[DFT-LDA] Mn7Pb intermetallic (Fm-3m), lattice parameters set to Mn7Ge values: computed band gap = 0.0 eV
[SevenNet-l3i5 (machine-learned potential)] W6InSn (Pm-3): bulk modulus = 206 GPa
[DFT (PBEsol)] NbPtNi2Al4 intermetallic (R3m): energy of formation = -0.6 eV per atom
[r2SCAN meta-GGA] Ti5TaSb2 (P-4m2), +2% uniaxial strain along [001], other dimensions held (remark: doubtful: the average over energy may be far from the value at the Fermi level itself, and can even change the other way): density of states within about 0.2 eV of the Fermi level = 1.500 states/eV per atom
[HSE06 hybrid DFT] FeSi-type cobalt monosilicide, under uniaxial strain of -1% in the [111] direction: computed band gap = 0.0 eV
[r2SCAN-L] Rh2Au intermetallic (P-3m1): energy of formation = 0.1 eV per atom
[DFT (PBEsol)] V3Pd2Pt intermetallic (P4/mmm): energy of formation = -0.3 eV per atom
[r2SCAN meta-GGA] Cu8In3Sn (R3m): density of states within about 0.4 eV of the Fermi level = 0.219 states/eV per atom
[r2SCAN meta-GGA] W2Ru7Co (P3m1), +4.5% shear strain between [1-100] and [0001] (remark: doubtful): energy relative to the unstrained cell = 11.44 meV/atom, shear stress = 5.772 GPa
[BEEF-vdW] hafnium palladium silicide HfPd9Si2 (P4/mmm): energy of formation = -0.5 eV per atom
[r2SCAN0] ClCsGeO6 (P312), under uniaxial strain of -1.6% in the [11-20] direction: computed band gap = 5.3 eV
[DFT-LDA] Zr4Pt2NiPd (P1), P1 order with 67% unlike pairs: density of states within about 0.4 eV of the Fermi level = 0.822 states/eV per atom